Task: estimate the GAM result for the trigonal Mn₂Co₃Ge (101̄0) surface [P3̄m1] (10.4 Å film).
Answer: work function 4.13 eV

Task: estimate the AM05 result for triclinic Sn₄Ge₄SeSTe₆ [P1̄] (remark: doubtful: the gap is so narrow that the bands may be crossed or inverted).
Answer: calculated band gap 0.14 eV

Q: What does r²SCAN give for K at the Sr position (K(Sr)) in monoclinic Sr₂RuZnO₆ [C2/m] (1 in 8)?
A: The largest spin moment on one atom is 1.060 μB.

Q: What does r²SCAN give for the orthorhombic LiFeO₃ (100) surface [Pnna] (7.1 Å film) (remark: not the ground state)?
A: The mean distance to the nearest neighbour is 1.786 Å, the distance between the film's outermost nuclei is 6.508 Å and the shortest distance between two atoms is 1.668 Å.

Q: What does GGA-PBEsol give for monoclinic Zr₄Zn₂In₅ [P2/m]?
A: The density of states within about 0.4 eV of the Fermi level is 0.470 states/eV per atom, the shear modulus (Hill average) is 58.45 GPa, the Young's modulus (Hill average) is 147.0 GPa and the Poisson's ratio (Hill average) is 0.258.

Q: What does GGA-PBEsol give for Hg substituting for Ga (site 2 of 3) in Ga3AlP2Sb2 [Pmm2] (16.7% Hg)?
A: The calculated gap between filled and empty levels is 0.000 eV.

Q: What does DD-r²SCANH give for orthorhombic Ag₃AsS₄ [Pmn2₁]?
A: The calculated widest gap near the Fermi level is 1.814 eV and the calculated gap between filled and empty levels is 1.814 eV.

Task: estimate the r²SCAN+D3(BJ)-ATM result for an isolated sheet of monoclinic ZrPtSSe₃ [Pm] (2 layers) (remark: doubtful).
Answer: electron affinity 4.83 eV